Simulation summary

Compound  System  Theory  Remark  Result
gas-phase reaction SnH(NMe2)3 → SnH(NMe2)2 + NMe2  -  CCSD(T)//PBE0-D3(BJ)  not checked against measurements  bond dissociation enthalpy at 298 K 254.6 kJ/mol
reaction 4 RuCp2(g) + 26 Al(CH3)2Cl(g) → Ru4Al13(s) + 13 Al(CH3)Cl2(g) + 20 C2H2(g) + 39 CH3(g)  -  ωB97M-V with measured sublimation enthalpies and rev-vdW-DF2's formation energy of the solid  this method missed its lab check  reaction enthalpy at 298 K 101.46 eV
clean (0001) facet of Co  reaction HfCl4 → HfCl3* + Cl* at a full inhibitor layer of ethanol (bound by EtOH → C2H5O* + ½ H2; 5.4 per nm²), less one molecule per cell,, slab cell with a surface area of 1.47 nm²  optB88-vdW//r²SCAN+rVV10  not checked against measurements; the inhibitors move aside, over an unknown barrier; the reference layer relaxed to a lower form  reaction energy (from the separated reactants to the adsorbed products) -1.49 eV
loss of one H atom from adsorbed C2H5 to the Ru(10-11) surface, leaving CH3CH* and H*  -  optB88-vdW//rev-vdW-DF2  the same calculation in rev-vdW-DF2 missed its lab check  activation barrier from the adsorbed reactant 0.32 eV